According to evGW0, Cs2AgInCl6 double perovskite (using the r2SCAN-rVV10 relaxed structure) has a calculated bandgap energy of 3.7 eV. According to r2SCAN + SOC, conduction electrons in orthorhombic SrIrIn4 [#51] (remark: The undoped crystal's own electrons and holes change the coefficient by 10 μV/K or more up to 10²¹ per cm³ at 300 K, up to 10²¹ at 600 K and up to 10²¹ at 900 K, and the second set's often at heavier doping and lower temperature too. Those values, of which some even have their sign reversed, hang on the overlap, and on giving electrons and holes the same relaxation time) has a thermoelectric power (TEP) at 600 K with doping of 1e+18 per cubic centimetre of 5 μV/K, a thermoelectric power (TEP) at 600 K with doping of 1e+19 per cubic centimetre of 5 μV/K and a thermoelectric power (TEP) at 600 K with doping of 1e+20 per cubic centimetre of 5 μV/K. At the HSE06 + SOC level, electrons in Sr2Al6O11 [Pnnm] shows a (S²σ/τ)_max at T = 300 K of 2.8 ×10¹⁰ W/(m K² s), a (S²σ/τ)_max at T = 600 K of 7.4 ×10¹⁰ W/(m K² s) and a (S²σ/τ)_max at T = 900 K of 12 ×10¹⁰ W/(m K² s). According to r2SCAN with HSE06 band edges, a substitutional Fe impurity at the Mg site in trigonal Mg4Sb2O9 [#165] (Wyckoff 4d, x = 1/3, y = 2/3, z = 0.31) has a (2+/3+) charge transition level above the VBM of 0.73 eV and a (+/2+) charge transition level above the VBM of 0.95 eV. At the DFT-r2SCAN level, orthorhombic Nb2IrGa [#47] shows a V_zz at the Ir nucleus of -14.5 ×10²¹ V/m² and a η of the EFG at Ir of 0.30. According to r2SCAN+rVV10, YAg(110) on top of cubic C(110) has an interface dipole of -2.13 eV. At the DFT-r2SCAN level, CaLa2Ni2Pt7 [R-3m] shows a V_zz at the La nucleus of 0.38 ×10²¹ V/m². At the HSE06 + SOC level, p-type transport in triclinic SrS2O7 [#2] (remark: The holes are so heavy that they may hop rather than move in bands, which the calculation assumes) shows a (S²σ/τ)_max at T = 600 K of 3.4 ×10¹⁰ W/(m K² s) and a (S²σ/τ)_max at T = 900 K of 2.9 ×10¹⁰ W/(m K² s). At the DFT-r2SCAN level, orthorhombic ZrPtAl [#62] shows a V_zz at the Pt nucleus of -9.91 ×10²¹ V/m² and a η of the EFG at Pt of 0.95. At the DFT-HSE06 level, Cu on Hf's site in amorphous HfO2 (mean over sites) (remark: this method missed its lab check; a learned potential made the glass; only 1 of 6 sites gave a value) shows an E_vert(-1→0) referenced to the valence band maximum of 0.28 eV and an unrelaxed charge transition level, energy below E_CBM, -1 → 0 in the -1 geometry of 5.44 eV. At the r2SCAN+rVV10 level, Ta2IrS6 [C2/m] shows a V_zz at the Ir nucleus of 11.6 ×10²¹ V/m², a η of the EFG at Ir of 0.05, a magnitude of the Ir quadrupole coupling constant of 229 MHz and a highest Ir NQR frequency of 115 MHz. At the DFT-r2SCAN level, orthorhombic Nb2Pd2Pt [#71] shows a V_zz at the Pt nucleus of -8.08 ×10²¹ V/m² and a η of the EFG at Pt of 0.05. According to r2SCAN with HSE06 band edges, a substitutional In impurity at the Zn site in ZnO (optimal growth conditions for forming the defect) (remark: further charges may be stable) has a formation energy E_f of the defect with charge 0 for a Fermi level at the top of the valence band of 0.51 eV. According to DFT-HSE06, a substitutional Cr impurity at the Si site in a-Hf–Si–O (16.7 at.% Hf, 16.7 at.% Si and 66.7 at.% O) (remark: this method failed its lab check; a learned potential made the glass) has a standard deviation of the (+2/+1) trap level above E_V among sites of 0.50 eV, a standard deviation of the (+1/0) trap level above E_V among sites of 0.32 eV, a standard deviation of the (0/-1) trap level above E_V among sites of 0.29 eV and a standard deviation of the (-1/-2) trap level above E_V among sites of 0.31 eV. At the r2SCAN with HSE06 band edges level, a substitutional Mg impurity at the Sc site in monoclinic YSc3O6 [#11] (at (0.45, 0.25, 0.33), Wyckoff 2e, for the growth condition that minimizes the defect's E_f) shows a formation energy with the Fermi level at midgap of 0.00 eV. At the r2SCAN+U level, cubic BiCuF6 [#225] shows a Bi 6s orbital occupancy per atom of 1.8, a centroid of the occupied Bi 6s PDOS (E_VBM = 0) of -7.30 eV, a Bi 6p orbital occupancy per atom of 0.8, a centroid of the occupied Bi 6p PDOS (E_VBM = 0) of -4.63 eV, a Cu 3d orbital occupancy per atom of 8.7 and a centroid of the occupied Cu 3d PDOS (E_VBM = 0) of -5.29 eV. At the DFT-r2SCAN level, Sc6AgC4 [Cmcm] shows a magnetic moment of 0.0 μ_B/atom. According to HSE06 + SOC, p-type transport in monoclinic Lu2O2(O2) [#12] has a (S²σ/τ)_max at T = 300 K of 10 ×10¹⁰ W/(m K² s), a (S²σ/τ)_max at T = 600 K of 34 ×10¹⁰ W/(m K² s) and a (S²σ/τ)_max at T = 900 K of 51 ×10¹⁰ W/(m K² s). According to DFT-r2SCAN, CaZn2IrO6 [C2/c] has a V_zz at the Ir nucleus of -16.8 ×10²¹ V/m², a η of the EFG at Ir of 0.20, a magnitude of the Ir quadrupole coupling constant of 332 MHz and a highest Ir NQR frequency of 167 MHz. At the DFT-r2SCAN level, monoclinic YAuZn3 [#11] shows a V_zz at the Au nucleus of 11.7 ×10²¹ V/m², a η of the EFG at Au of 0.80, a magnitude of the Au quadrupole coupling constant of 154 MHz and a highest Au NQR frequency of 85.1 MHz. According to r2SCAN + SOC, tetragonal La5Co2Te [#140] has an orbital moment of Co for c-axis magnetisation of 0.049 μB and a m_L(Co) with spins along the a direction of 0.040 μB. At the DFT-HSE06 level, a substitutional F impurity at the S site in triclinic Cu2ZnSnSeS3 [#1] (on the 1a site, fractional coordinates 0.86, 0.87, 0.23) shows a (−/+) charge transition level above the VBM of 0.80 eV and a (−/+) charge transition level below the CBM of 0.36 eV. At the r2SCAN + SOC level, trigonal Cr3NiSb4 [#164] shows an anisotropy constant K of 0.45 MJ/m³, an E_MCA of 0.11 meV per magnetic atom, a μ₀H_a of 3.6 T, a magnetic hardness parameter κ of 2.38 and an upper limit of the energy product of 20 kJ/m³. At the r2SCAN + SOC level, orthorhombic YMn6Co6 [#71] shows an anisotropy constant K of 0.18 MJ/m³, an E_MCA of 0.016 meV per magnetic atom, a μ₀H_a of 0.47 T and a magnetic hardness parameter κ of 0.50.